When K3AgCo2Cl8 (P-3m1) is calculated with r2SCAN+U+rVV10, the formation energy from the elements is -1.46 eV per atom. When Cd(HF)(AsF6)2 (P21/c) is calculated with DFT (r2SCAN), the formation energy from the elements is -2.26 eV per atom. We ran DFT (r2SCAN) on La3In4Ge (I4/mcm) and found that its formation energy from the elements is -0.73 eV per atom. We ran DFT (r2SCAN) on AgPuO3 (Pnma) and found that its formation energy from the elements is -2.14 eV per atom.